DFT results

1. WSTe (space group R3m), sheet, 4 layers: r2SCAN+D3(BJ) hole mass (harmonic mean over directions) 0.473 m_e
2. hexagonal ordered In₁.₅Al₀.₅O₃ (space group P6̄m2): r²SCAN (remark: doubtful) hole mass (harmonic mean over directions) 4.940 m_e
3. trigonal ordered Cs₀.₅K₀.₅CdSb (space group P3̄m1): TASK hole mass (harmonic mean over directions) 0.108 m_e
4. Ba5SrTa2N6 (space group Amm2): LAK hole mass (harmonic mean over directions) 1.880 m_e
5. trigonal KLiPdCl₆ (space group P312): HISS (remark: doubtful) hole mass (harmonic mean over directions) 1.759 m_e
6. CsKCa2Sb2 (space group P4mm): r²SCAN (remark: doubtful) hole mass (harmonic mean over directions) 1.115 m_e
7. rhombohedral Na₅HCl₄ (space group R3̄m): GGA-PBEsol hole mass (harmonic mean over directions) 2.572 m_e, shear modulus (Hill average) 13.67 GPa, Young's modulus (Hill average) 34.56 GPa, elastic constant C11 40.23 GPa, elastic constant C12 17.20 GPa
8. BaCa2Br6 (space group P-31m): WC (remark: doubtful) hole mass (harmonic mean over directions) 1.856 m_e
9. trigonal PbVAsO₆ (space group P312): GGA-PBEsol hole mass (harmonic mean over directions) 0.528 m_e, shear modulus (Hill average) 45.35 GPa, Young's modulus (Hill average) 119.7 GPa, elastic constant C11 241.5 GPa, elastic constant C12 129.2 GPa
10. monoclinic Cd₃Al₂GaAs₃Se₃ (space group Cm): r²SCAN hole mass (harmonic mean over directions) 0.216 m_e, shear modulus (Hill average) 28.42 GPa, Young's modulus (Hill average) 74.00 GPa, energy of mixing from CdAlAsSe and CdGaAsSe in the R3m structure 0.970 meV/atom, Poisson's ratio (Hill average) 0.302, longitudinal speed of sound in a polycrystal 4.468 km/s
11. monoclinic ordered Al₀.₇₅Ga₀.₂₅P₀.₂₅As₀.₇₅ (space group Cm): r²SCAN hole mass (harmonic mean over directions) 0.274 m_e
12. orthorhombic Zr₂TiPd₃GeSi₂ (space group Imm2): r²SCAN hole mass (harmonic mean over directions) 0.621 m_e, median energy of the optical transitions 2.955 eV, energy of mixing from Ti3Pd3GeSi2 and Zr3Pd3GeSi2 in the Imm2 structure 9.012 meV/atom